Computed values

r²SCAN run on cubic WSrF₆ (Fm-3m), initially in the Fm-3m phase finished: V/N = 21.0 A^3/atom
PET-OMAD-S (machine-learned potential) run on orthorhombic Sc₄SeS₃ (Cmmm) finished: V/N = 17.7 A^3/atom